DFT results

According to r²SCAN, ScTi₂N in No. 65 has a net moment of 0.00 μB per atom. According to r2SCAN+rVV10, half-Heusler LiMgBi in No. 216 has a net moment of 0.00 μB per atom. At the r2SCAN+rVV10 level, Be₄As₂S in No. 156 shows a net moment of 0.00 μB per atom. At the r2SCAN+rVV10 level, CuHfSnO₅ in No. 1 shows a net moment of 0.00 μB per atom. At the r²SCAN level, Co₃Ru in No. 194 shows a net moment of 1.63 μB per atom. According to r²SCAN, bismuth vanadate in No. 14 has a net moment of 0.00 μB per atom. At the r2SCAN+rVV10 level, Ni₂Co₃V₃B₉N₉Cl₁₆ in No. 156 (remark: the magnetic order is undecided) shows a net moment of 0.10 μB per atom. According to PBEsol, CrAl₃C₃ in No. 160 (remark: the magnetic order is undecided) has a net moment of 0.00 μB per atom.